Calculated properties

Q: What does DFT-PBEsol give for TaNb4Mn5 [P4/mmm]?
A: The volume is 13.9 A^3/atom.

Q: What does DFT (r2SCAN) give for CsRb2Ag3As2 [R-3m, rhombohedral]?
A: The volume is 30.9 A^3/atom.

Task: estimate the SevenNet-l3i5 (machine-learned potential) result for FePtO3 [Cmmm, orthorhombic].
Answer: volume 11.0 A^3/atom

Task: estimate the DFT (r2SCAN) result for Hf3TiPt18In2 [I4mm].
Answer: volume 15.9 A^3/atom

Task: estimate the DFT-PBEsol result for KNaGdTaO5 [P4/nmm].
Answer: volume 14.5 A^3/atom

Q: What does DFT (r2SCAN) give for Ba4Al4P4ON [Cmmm, orthorhombic]?
A: The volume is 24.5 A^3/atom.

Q: What does hybrid DFT (HSE06) give for Na4Se3S [P3m1, trigonal]?
A: The volume is 24.7 A^3/atom.

Task: estimate the MACE-MPA-0 (machine-learned potential) result for Ti8Ta4CoNi3 [I4/mmm].
Answer: volume 15.5 A^3/atom

Task: estimate the DFT (r2SCAN) result for Zr3VO [Cmcm, orthorhombic].
Answer: volume 17.3 A^3/atom

Task: estimate the hybrid DFT (HSE06) result for CaPd3Al2 [P6/mmm].
Answer: volume 17.8 A^3/atom

Q: What does PET-OMat-S (machine-learned potential) give for Fe3Al [P63/mmc, hexagonal]?
A: The volume is 12.1 A^3/atom.

Q: What does PET-OMat-S (machine-learned potential) give for half-Heusler TaCoSn?
A: The volume is 17.7 A^3/atom.

Q: What does DFT-PBEsol give for Mg4YAg [Pmma, orthorhombic]?
A: The volume is 22.8 A^3/atom.

Task: estimate the DFT-PBEsol result for Mn3FeCoPd2Ni [C2/m, monoclinic].
Answer: volume 13.0 A^3/atom

Task: estimate the PET-OMAD-S (machine-learned potential) result for La8CuSn2 [P-1, triclinic].
Answer: volume 29.6 A^3/atom

Task: estimate the DFT (r2SCAN) result for Ag2Cu3 [Fmmm].
Answer: volume 13.9 A^3/atom